formula, case, functional, lowest Wiberg bond order from Hf to the ligand's phosphoryl O, highest Wiberg bond order from Hf to the ligand's phosphoryl O, lowest Wiberg bond order from Hf to hydroxide, highest Wiberg bond order from Hf to hydroxide, Wiberg bond order from Hf to water
aqueous [Hf(HPO4)(H2PO4)(OH)3(H2O)]²⁻ ion, "distorted octahedral, singlet, ligand bound by 2 phosphoryl O, protonated at phosphoryl O ×3; ligand, in any protonation state: phosphate", ωB97M-V/SMD//B3LYP-D4 with no outer waters, 0.48, 0.57, 0.61, 0.84, 0.29